DFT results

| Formula | System | Functional | Mean static relative permittivity at constant strain | Static dielectric constant along the long a axis at fixed strain | Static dielectric constant along b at fixed strain | ε_c at fixed strain (static, polar axis) |
|---|---|---|---|---|---|---|
| polar orthorhombic (Pca21) HfO2 with Sc on 6.25% of the cation sites and compensating vacancies on 1.56% of the O sites | stress-free, one quasi-random Hf30Sc2O63 cell | r²SCAN+rVV10 | 20.8 | 18.5 | 22.1 | 21.7 |